BaRh6Ge4 (P-6m2, no. 187) was studied in rev-vdW-DF2, where its D(E) averaged from about 0.4 eV below to about 0.4 eV above EF equals 0.435 states/eV per atom.
A neutral Ga vacancy (site 1 of 3) in Sr2Zn3Ga4Si (P-4m2, no. 115) (30-atom supercell) was studied in HISS, where its D(E) averaged from about 0.4 eV below to about 0.4 eV above EF equals 0.262 states/eV per atom.
The (110) face of V3W5 (P4/mmm, no. 123) (4.4-Å-thick slab) was studied in r²SCAN, where its work function φ equals 4.7 eV.
Within r²SCAN, a (10-10) film of KCoCl3 (roughly 12 angstroms thick, using the ordered phase's crystallographic axes, outermost potassium atoms replaced by rubidium) is found to have an E_vac − E_CBM of 3.8 eV.